Calculated properties

crystal; symmetry; functional; net spin moment [Bohr magnetons per atom]
PdBaGe; P2_13, no. 198; r²SCAN; 0.00
VO2; P4_2/nmc, no. 137; PBE; 0.33
K2LiAlN2; Ibam; r²SCAN; 0.00
Mn4LaKAs4; P4/mmm, no. 123; r²SCAN; 0.00